r²SCAN+U predicts that monoclinic GaCrO₃ (C2/c) has a volume per atom of 11.4 A^3/atom.
r²SCAN gives orthorhombic TiNb₃C₄ (Cmmm) a compression modulus of 301 GPa.
r²SCAN gives Mg3WN4 (Pmn21) a net magnetic moment μ of 0.00 μB/atom.
r²SCAN predicts that orthorhombic Zr₄GeN₂ (Cmcm) has a compression modulus of 182 GPa.